Calculated properties

- Ti4NbMo3Fe4 [P2/m]: PBEsol volume per atom 14.3 Å^3/atom
- PdV2AsS4 [P312]: r2SCAN volume per atom 16.4 Å^3/atom